First-principles data

HISS predicts that H interstitial in 3:1:2 (In:Sn:Zn) amorphous In-Sn-Zn oxide (remark: a learned potential made the glass; not checked against measurements) has a between-sample standard deviation of the +1/-1 thermodynamic transition level, with each charge state at its energetically most favorable site and the -1 state restricted to the hydride of 0.09 eV.